| formula | space group | system | functional | remark | result | lab value |
|---|---|---|---|---|---|---|
| YSi3 | I4/mmm | Ta substituting for Y (site 1 of 2), 1 in 8 | PBEsol | - | lattice parameter a 7.160 Å; c 10.46 Å; avg. dopant–NN distance (12 neighbors) 2.828 Å; volumetric strain based on volume per atom -2.133 % | - |
| Ir4Co5 | I4/mmm | - | HSE06 | - | magnetic moment per atom 1.00 μ_B/atom | - |
| Mg2LaAg | F-43m | Y atom occupying a La lattice site, 1 of 8 replaced | r2SCAN+D3(BJ) | - | substitutional energy 0.07 eV | - |
| Y2Pt2Bi | P4/mbm | (100) surface, 15.8 Å film | HSE06 | - | computed band gap 0.00 eV | - |
| CaPd2Ag4 | I4/mmm | - | r2SCAN | - | density of states N(E) averaged over approximately EF ± 0.4 eV 0.309 states/eV per atom | - |
| PdAuCu2In4Sn8 | C2/m | - | PBEsol | - | volume per atom 23.8 Å³/atom | - |
| Heusler YAu2In(110) surface | - | t_film = 4.9 Å | LDA | doubtful | density of states N(E) averaged over approximately EF ± 0.2 eV 0.669 states/eV per atom | - |
| Zn4Sn3SiP8 | C2 | - | TASK | - | computed band gap 1.79 eV | - |
| TaNb3C5 | Cm | - | PBEsol | - | volume per atom 11.8 Å³/atom | - |
| HfMnAu4 | P4/mmm | - | MS-B86bl | - | density of states N(E) averaged over approximately EF ± 0.2 eV 0.367 states/eV per atom; spin polarization near EF 21.45 %; maximum local spin moment 4.104 μB | - |
| TiVSn2S8 | P2/m | sheet, 2 layers | HSE06+D3(BJ) | doubtful | computed band gap 0.92 eV | - |
| SrPdRuGe2(100) surface | I-4m2 | t_film = 6.3 Å | PBEsol | - | density of states N(E) averaged over approximately EF ± 0.2 eV 0.645 states/eV per atom | - |
| dicobalt carbide(110) surface | Pnnm | t_film = 9.1 Å | SevenNet-0 (machine-learned potential) | - | surface energy per unit area 1.56 J/m² | - |
| Sc2AsSe | P63/mmc | W atom occupying a Sc lattice site, 1 of 16 replaced | r2SCAN | - | lattice parameter a 3.829 Å; c 12.80 Å; avg. dopant–NN distance (6 neighbors) 2.691 Å; volumetric strain based on volume per atom -1.423 % | - |
| MgLa2Pd3As4 | P-4m2 | neutral Pd monovacancy (4-fold site), 40-site supercell, all Δμ = 0 relative to the elemental phases | PBEsol | - | defect formation enthalpy ΔHf 1.42 eV | - |
| In3GaP2Sb2 | R3m | - | PBEsol | - | lowest optical-branch frequency at the BZ center (negative for an imaginary mode) 29.50 cm⁻¹ | - |
| Mg6InGa5 | C2/m | neutral Mg vacancy (next to 6 Ga, 2 In and 4 Mg), 24-atom cell | TM | - | density of states N(E) averaged over approximately EF ± 0.4 eV 0.386 states/eV per atom | - |
| Rh2O3(II)-type gallia(010) surface | - | t_film = 10.0 Å | LDA | - | E_vac − E_VBM 6.99 eV | - |
| ScPt9Sn2 | P4/mmm | Bi atom occupying a Sn lattice site, 1 of 4 replaced | mBEEF | doubtful: it includes the strain energy of another functional's geometry | substitutional energy 1.90 eV | - |
| CaBi2RuO6 | R3 | - | AM05 | - | density of states N(E) averaged over approximately EF ± 0.4 eV 0.384 states/eV per atom; spin polarization near EF -64.10 %; maximum local spin moment 1.364 μB | - |
| LiRuPb2O6 | P21/c | N atom occupying an O lattice site (site 3 of 3), 1 of 24 replaced | r2SCAN | - | lattice parameter a 5.465 Å; b-axis length 5.575 Å; c 9.593 Å; mean shortest interatomic distance from the doping site 1.718 Å; volumetric strain based on volume per atom 0.518 % | - |
| PtSe4 | P21/c | sheet, 1 layer | LDA | - | WF 4.99 eV | - |
| Mg2Pd3Sn3 | P63/mcm | Pb substituting for Mg, 1 in 8 | PET-MAD-S 1.6 (machine-learned potential) | - | substitutional energy 1.45 eV | - |
| Mg2Cd3Se2Te3 | Cm | Bi atom occupying a Te lattice site (site 2 of 3), 1 of 9 replaced | r2SCAN+D3(BJ) | doubtful | substitutional energy 2.26 eV | - |
| Na2HgF4 | C2/m | (010) surface, 6.8 Å film | PBEsol | - | computed direct band gap 2.555 eV | - |
| Hf3Zr5N8 | P-1 | - | HSE12 | - | density of states N(E) averaged over approximately EF ± 0.4 eV 0.249 states/eV per atom | - |
| Ge5Si | C2/m | - | HSEsol | - | computed band gap 0.85 eV | - |
| β-niobium subcarbide(11-20) surface | - | t_film = 8.1 Å | HISS | - | computed band gap 0.00 eV | bulk NbC0.5 (alloy, orthorhombic): band gap = 0 eV (a metal, no gap) |
| Na2ThF6 | P-31m | (11-20) surface, 11.3 Å film | HSE12+SOC | - | computed band gap 8.75 eV | - |
| Ti3Mo13 | Amm2 | Nb atom occupying a Mo lattice site (site 6 of 7), 1 of 26 replaced | r2SCAN+D3(BJ)-ATM | - | substitutional energy 0.02 eV | - |
| Tl2ZnSiTe4 | I-42m | - | PBEsol | - | lowest optical-branch frequency at the BZ center (negative for an imaginary mode) 24.86 cm⁻¹ | - |
| Y2FeCo3 | P63/mmc | - | optPBE-vdW | doubtful: it includes the strain energy of another functional's geometry | E_form -0.17 eV per atom | - |